Simulation summary

LaRhNiGa2(100) surface (P4/nmm), 4.3-Å-thick slab
functional: HISS
remark: doubtful
electronic density of states near the Fermi level (within about 0.2 eV): 0.302 states/eV per atom

TaSn2 (I4/mcm), (101) surface, 4.3 Å film
functional: optB88-vdW
remark: doubtful: the cells may differ in a second way, such as a distortion that only some of them made, so their differences needn't come from the stated change
electronic density of states near the Fermi level (within about 0.2 eV): 0.788 states/eV per atom